* CoTeI [Pmmn, no. 59], two-dimensional (2D) nanosheet, N = 3 layers: r2SCAN+rVV10 density of states N(E) averaged over approximately E$_{F}$ ± 0.2 eV 0.331 states/eV per atom